PBEsol+DMFT run on Rb3RhF6 [P-1, No. 2], Ti replacing Rh, 1 in 4 finished: largest lasting moment of a d shell in the paramagnet = 0.946 μB, largest instantaneous moment of a d shell = 1.111 μB
PBEsol+DMFT run on La2Co4Ge3P [P4mm, No. 99], K replacing La (next to 8 Co, 6 Ge, 4 La and 4 P), 1 in 6 finished: largest lasting moment of a d shell in the paramagnet = 0.373 μB, largest instantaneous moment of a d shell = 1.429 μB
PBEsol+DMFT run on MnFe2Pd4Ni5 [P4/mmm, No. 123] finished: largest lasting moment of a d shell in the paramagnet = 3.582 μB, largest instantaneous moment of a d shell = 3.739 μB
PBEsol+DMFT run on MnGa [R-3m, No. 166], Ge replacing Ga (site 1 of 3), 1 in 13 finished: largest lasting moment of a d shell in the paramagnet = 2.836 μB, largest instantaneous moment of a d shell = 3.180 μB